At the rev-vdW-DF2 level, GaGe2SbTe5 (P3m1) (-1.5% biaxial strain in the (0001) plane) shows a unit-cell parameter a of 4.133 Å, a lattice constant c of 16.99 Å, a density ρ of 6.440 g/cc, a mean distance to the closest neighbouring atom of 2.910 Å, a minimum first-shell distance around Te of 2.765 Å and a longest Te–neighbour distance in the first coordination sphere of 3.173 Å.
At the DFT (LDA) level, MoO9W2 (P4/mmm) shows a unit-cell parameter a of 3.784 Å, a lattice constant c of 11.35 Å, a density ρ of 6.207 g/cc and a mean distance to the closest neighbouring atom of 1.891 Å.